Compound  Space group  System  Method  Remark  EA [eV]
ordered In0.5Ga0.5S  P2_1/m, No. 11  (010) surface, film 11.0 angstroms in thickness  TASK  -  2.87
ordered SnMoS2.5Se1.5  Cm, No. 8  2D slab, 2 monolayers  r²SCAN+D3(BJ)  doubtful  5.13
CsHgBrI2  P2_1/m, No. 11  (010) surface, film 6.7 angstroms in thickness  v2-sregTM  -  3.53
LiScSi2O6  C2/c, No. 15  (001) surface, film 5.0 angstroms in thickness  DFT (PBEsol)  -  3.00
RbVBr3  -  (10-10) film, about 13 Å thick  DFT (r2SCAN)  -  1.82
CdCo2F6  P-31m, No. 162  (10-10) surface, film 9.0 angstroms in thickness  hybrid DFT (HSE06)  -  3.32
InGa3Al2N6  P31m, No. 157  (10-10) surface, film 4.8 angstroms in thickness  DFT-LDA  -  4.60
NaHF2  Pnnm, No. 58  (001) surface, film 8.6 angstroms in thickness  SCAN+rVV10  -  1.06
Cd3STe2  P3m1, No. 156  (11-20) surface, film 8.9 angstroms in thickness  WC  -  3.88
Cs2Se  Fdd2, No. 43  (010) surface, film 19.2 angstroms in thickness  DFT (r2SCAN)  -  0.57
CsKO  C2/m, No. 12  (001) surface, film 13.5 angstroms in thickness  DFT (PBEsol)  -  1.33
CsHSe  P2_1/m, No. 11  (010) surface, film 11.1 angstroms in thickness  mBEEF  -  1.43
ErTlSe2  R-3m, No. 166  (11-20) surface, film 4.1 angstroms in thickness  DFT (r2SCAN)  -  4.59
NbSe2Br2  C2/m  sheet, 1 layer  MS1  -  3.92
CdSnBi2  I-42d, No. 122  (110) surface, film 4.7 angstroms in thickness  mBEEF  -  4.30
CsMnInCl6  P312  (11-20) surface, 6.5 Å film  optB88-vdW  -  4.13
SrAg2Te2  C2/c, No. 15  (001) surface, film 6.8 angstroms in thickness  DFT-LDA  -  3.81
ordered Mg0.25Cd0.25Zn0.5Te  P3m1, No. 156  (11-20) surface, film 8.8 angstroms in thickness  hybrid DFT (HSE06)  -  3.19
orthorhombic perovskite ZnGeO3  -  (100) surface, film 5.1 angstroms in thickness  r²SCAN+SOC  -  4.53
ordered Ba0.5Ca0.5S  P6_3/mmc, No. 194  (11-20) surface, film 4.2 angstroms in thickness  DFT (r2SCAN)  -  1.32
KBH4  P4_2/nmc, No. 137  (001) surface, film 9.8 angstroms in thickness  DFT (PBEsol)  -  0.93
MnZn2N3  Cmc2_1, No. 36  (100) surface, film 9.4 angstroms in thickness  DFT (r2SCAN)  not the ground state  4.28
SrMn2F6  C2/m, No. 12  (010) surface, film 4.1 angstroms in thickness  r²SCAN+rVV10  not the ground state  2.36
ordered W0.5Mo0.5S1.5Se0.5  -  2D slab  PBE0@PBE  doubtful  3.58